Within DFT-r2SCAN, trigonal AsGa₄In₂P₅ (#156) is found to have a formation enthalpy of -0.43 eV per atom.

Within DFT-PBEsol, a (100) film of GeNi₅ (roughly 11 Å in thickness, outermost Ni sites occupied by Co) is found to have a magnetic moment of 0.51 μB/atom.

Sb substituting for Ni in NiWO4 (P2/c) (1 in 4) was studied in r2SCAN+rVV10 (remark: not the ground state), where its total spin magnetic moment of the cell equals 5 Bohr magnetons and its maximum atom-resolved spin moment equals 1.608 Bohr magnetons.

Within vdW-DF-C09, Pb substituting for Pt in Pt2Si (I4/mmm) (1 in 16) (remark: doubtful: it includes the strain energy of another functional's geometry) is found to have a substitutional energy of 3.93 eV.

Experimentally, undoped V2O5 (Pmmn) has a band gap of 2.23 eV. Cl substituting for O (site 1 of 3) in B-V2O5 (C2/c) (10% Cl) was studied in WC, where its calculated largest energy gap near the Fermi level equals 0.933 eV and its calculated E_gap (HOMO-LUMO) equals 0.069 eV.

the orthorhombic CrV₅(100) surface (#65) (film thickness 6.2 Å) was studied in r2SCAN+rVV10, where its D(E) averaged from about 0.2 eV below to about 0.2 eV above E_F equals 1.545 states/eV per atom.

trigonal Al₆Cu₃Ir (#156) was studied in PET-OMAD-S (machine-learned potential), where its lowest q = 0 optical phonon frequency ν_opt (minus sign if imaginary) equals 78.70 cm-1.

Br replacing P (Br(P)) in c-boron monophosphide (1 out of 27) was studied in DFT-PBEsol (remark: doubtful), where its total spin magnetic moment of the cell equals 0.212 Bohr magnetons and its maximum atom-resolved spin moment equals 0.007 Bohr magnetons.

the orthorhombic N₂TiV₂W(010) surface (#44) (film thickness 4.2 Å) was studied in MACE-MPA-0 (machine-learned potential), where its E_surf equals 1.83 J/m^2.

Within BLYP, monoclinic Au₄FeMnPd₃ (#8) (remark: doubtful: it includes the strain energy of another functional's geometry) is found to have a formation enthalpy of -0.04 eV per atom.

Within DFT-r2SCAN, orthorhombic FeO₈SbSr₄ (#65) (remark: not the ground state) is found to have a maximum atom-resolved spin moment of 4.032 Bohr magnetons.

Within DFT-r2SCAN, triclinic ordered Pt₂Ge₀.₂Si₀.₈ (#2) is found to have a D(E) averaged from about 0.4 eV below to about 0.4 eV above E_F of 0.229 states/eV per atom.

tetragonal Br₂Ca₃ClP (#123) was studied in PBEsol+D3(BJ), where its calculated VBM–CBM gap equals 1.48 eV.

Within r2SCAN+D3(BJ)-ATM+SOC, the (001) surface of La2GaN3 (C2/c) (5.9 Å film) is found to have an EA of 2.11 eV.

SrCa3Pt (Pm-3m) was studied in rev-vdW-DF2, where its formation enthalpy equals -0.43 eV per atom.

The neutral Ca self-interstitial (Caᵢ) in orthorhombic Ca₂O₄Ti (#70) (pure-element reservoirs, 28-atom supercell) was studied in DFT-HSE06, where its E_f equals 3.46 eV.